Simulation summary

Compound & Symmetry & Theory & Quadrupole coupling size (Cl) [MHz] & Highest NQR line (Cl) [MHz] \\
\hline
BiCdCl$_{6}$K & P$\bar{3}$1c, trigonal & r2SCAN+rVV10 & 16.6 & 8.91 \\